Computed values

Crystal  Symmetry  System  Theory  Remark  Result
substitutional fluorine impurity (F_O) in an amorphous oxide of In and Ga in the atomic ratio 1:2  -  -  HISS  a learned potential made the glass; not checked against measurements  standard deviation over sites of the reaction energy for filling the O vacancy from ½F2 (charge 0 when empty, +1 when filled, Fermi level at the CBM) 0.51 eV; standard deviation over sites of the reaction energy for filling the O vacancy from ½F2 (charge +2 when empty, +1 when filled, Fermi level at the CBM) 0.73 eV
bare W(110) versus β-Si3N4(0001) with 6.0 OH and 6.0 NH per nm²  -  initial uptake of tetrakis(dimethylamido)hafnium after the inhibitor acetylacetone (enol) (100 Pa; a full layer wherever it stays), precursor at 10 Pa  transition-state theory on optB88-vdW//r²SCAN+rVV10 (no better than guessing on published processes)  r2SCAN+rVV10 missed its lab check on sticking probabilities; first steps on ideal surfaces, not a film's selectivity; the slab has a lower form; this approach missed its lab check on selectivity; uptake on W(110) may be too high  log10 of the uptake rate ratio, W(110) versus hydroxyl-terminated Si3N4, 150 °C -20.7; log10 of the uptake rate ratio, W(110) versus hydroxyl-terminated Si3N4, 250 °C -18.8; log10 of the uptake rate ratio, W(110) versus hydroxyl-terminated Si3N4, 350 °C -17.4
CF3 adsorbed on Rh(111) already carrying 4.0 I adatoms per square nanometre  -  A = 1.01 nm²  rev-vdW-DF2  this method missed its lab check on clean surfaces  formation energy E_f with respect to gaseous HF, CH4 and H2 2.07 eV; coverage-induced change in adsorption energy from the clean surface (positive if weaker) -0.03 eV
monoclinic HfO2  P21/c  Ir on Hf's site, net spin 1 μB at charge -4 and 0 μB at charge -5, in a metastable form at charge -4  HISS  it has rearranged away from the named sites; one charge is never the lowest (negative U); an unsure charge correction; such values missed their lab check  relaxation energy in charge state -4, from the equilibrium geometry of charge state -5 1.17 eV; Huang–Rhys factor in charge state -4, starting from the geometry of charge state -5 38; ħΩ (charge -4, -4/-5 configuration coordinate) 25 meV; relaxation energy in charge state -5, from the equilibrium geometry of charge state -4 1.13 eV; Huang–Rhys factor in charge state -5, starting from the geometry of charge state -4 38; ħΩ (charge -5, -4/-5 configuration coordinate) 25 meV
Si(110), with one H on each top Si atom, after replacing 7.2 H per nm² by F  -  1.25 nm² cell  HSE06//r²SCAN+rVV10  r2SCAN+rVV10 missed its lab check on level shifts  shift of the vacuum level from the unmodified surface, relative to the potential deep in the slab 1.37 eV
gas-phase EI fragmentation pathway SnF3(NH2) + e⁻ → SnF2(NH2) + F⁺ + 2e⁻  -  -  ωB97M-V//ωB97X-D3(BJ)  not checked against measurements  reaction threshold energy from thermochemistry at 0 K 22.07 eV
gas-phase abstraction Si(CH3)3(N(CH3)2) + H → Si(CH3)3(N(CH2)(CH3)) + H2  -  -  ωB97M-V//ωB97X-D3(BJ)  this method missed its lab check on activation energies  enthalpic barrier at 298 K from infinitely separated reactants along the doublet reaction path 9.7 kJ/mol
bare NiSi (010) substrate (Pnma axes, b < a, c)  -  N atom (bonded to 2 H, and to Si of the surface) of intact adsorbed NH2, adsorbed at an areal density of 0.89/nm²  r²SCAN ΔSCF on r²SCAN+rVV10 geometries  not checked against measurements; the thin slab distorts; the surface is metastable, as it has a lower form  N 1s binding energy shift relative to N bonded to 3 H in gas-phase NH3, with the work function of the adsorbate-free surface added -2.91 eV; N 1s binding-energy shift excluding final-state relaxation, with the pre-adsorption surface work function added (reference: N bonded to 3 H in gas-phase NH3) 0.89 eV; N 1s binding-energy shift due to final-state effects, relative to nitrogen bonded to 3 hydrogen atoms in gaseous NH3, after adding the work function of the surface without adsorbates -3.80 eV
bare rutile TiO2(110)  -  ordered monolayer of the thiol C12H26S (R-SH → RS* + H*, R = dodecyl, H* on a surface anion), 5.23 molecules per nm², 2 per cell  rev-vdW-DF2  this kind of calculation missed its lab check; sensitive to the slab's thickness; such changes were mostly too negative; not every molecule is bonded to the surface; protons moved, so the layer isn't quite the equation's product  surface-dipole contribution to the work function change on coating (vacuum-level step, no band bending) -0.90 eV
shorted HfO2-based FeCAP (Pca21 phase, (001) orientation) with CoSi2(001) electrodes terminated by silicon  -  8 cation planes thick, fluorite-type CoSi2 strained to fit the film, abrupt single-domain model, polarization counted from cubic fluorite, planes counted from the interface that the polarization points away from  r²SCAN+rVV10  not checked against measurements; the electrode is strained by up to 5.6%  LDOS at EF (cation plane 1) 0.065 per eV per cation; LDOS at EF (cation plane 2) 0.0057 per eV per cation; LDOS at EF (cation plane 3) 0.00020 per eV per cation; LDOS at EF (cation plane 4) 1.2e-05 per eV per cation; LDOS at EF (cation plane 5) 3e-05 per eV per cation; LDOS at EF (cation plane 6) 0.00042 per eV per cation
the reaction SiOH* → OH* + Si* on Ru(10-11)  -  -  harmonic transition-state theory on rev-vdW-DF2  this method missed its lab check on barriers  log10 of the forward rate coefficient in s⁻¹ at 200 °C -1.2; log10 of the forward rate coefficient in s⁻¹ at 300 °C 1.1; log10 of the forward rate coefficient in s⁻¹ at 400 °C 2.7; 300 °C reverse rate constant per site at unit coverages, log10(k/s⁻¹) 5.7
TiCl4* + H* → TiCl3* + HCl* over the Al-terminated γ-TiAl (110) surface  -  -  r²SCAN+rVV10//rev-vdW-DF2  the same calculation in rev-vdW-DF2 missed its lab check; the energy of spin polarization is rev-vdW-DF2's; the slab's lower magnetic state isn't used  barrier height from the separately adsorbed reactants 2.45 eV
initially clean AlN(10-10) with 9.7 adsorbed HCl molecules per nm²  -  removal of one surface atom as AlCl3(g), cell area 0.93 nm²  RPBE//r²SCAN+rVV10  not checked against measurements; a rebuilt layer, which a real surface needn't reach; an upper bound  energy required for removal at the least strongly held site found, any ligands being taken from the surface 0.05 eV
F substituting for O at the 180° domain wall on (100) in ferroelectric orthorhombic (Pca2_1) Hf0.5Zr0.5O2  -  with the tetragonal pattern reversed and the polar layers in register, cations ordered in planes that alternate along c, charge +1, defect at (0.25, 0.75, 0.25) of the non-polar parent's cell, 3-fold O site, one defect per 51 Å² of wall, wall moving with oxygen crossing the cation plane  LDA on r²SCAN+rVV10 geometries  not checked against measurements; uncorrected for its images' field, which can attract the wall  domain-wall step barrier through the defect, easier direction 0.010 eV; migration barrier for the domain-wall step through the defect, harder direction 0.297 eV; overall migration barrier of the domain wall past the defect in the easier direction 0.411 eV; ΔE_barrier for the DW to pass the defect, overall, harder direction 0.427 eV
4H-silicon carbide  -  W dopant on a Si site (W_Si), k configuration on the Si sublattice, M(q = +1) = 1 μ_B, M(q = 0) = 2 μ_B  DD-r²SCAN  from an extrapolated curve; such barriers missed their lab check, and real ones can be far lower  classical h⁺ capture barrier (CCD curve crossing, q_initial = 0) 1.49 eV
Mo (110), bare  -  full inhibitor layer of butyl(dimethylamino)dimethylsilane (bound by SiMe2(nBu)(NMe2) → SiC8H20N* + ½ H2), lateral cell area 1.54 nm², 2.0 molecules per square nanometre  RPBE//r²SCAN+rVV10  r2SCAN+rVV10 missed its lab check on layers' densities and losses  mean energy of reaction per molecule 1.03 eV; ΔE for re-adding the most weakly bound molecule to the layer 1.70 eV